## gas-phase silylation reaction IrH(CO)4 + SiH4 → Ir(SiH3)(CO)4 + H2
ωB97M-V//ωB97X-D3(BJ) results
Eckart tunnelling correction κ for the highest-energy TS at 100 °C: 3.8
Eckart tunnelling correction κ for the highest-energy TS at 200 °C: 2.1
Eckart tunnelling correction κ for the highest-energy TS at 300 °C: 1.6
Eckart tunnelling correction κ for the highest-energy TS at 400 °C: 1.4